Computed values

1. Ruddlesden-Popper Ba2SnO4 [I4/mmm], +2% uniaxial strain along [110]: r2SCANh computed direct band gap 4.586 eV, median photon energy of the optical transitions 9.989 eV